{"formula": "Er2Mn3Ru4B6", "sg": "R-3m", "xc": "r2SCAN meta-GGA", "remark": "4f moments left out", "net moment [μB per atom]": 0.0}